WNb2S4Se2 [Cm] by PET-OMAD-S (machine-learned potential) (remark: doubtful: it includes the strain energy of another functional's geometry) -> formation energy -0.97 eV per atom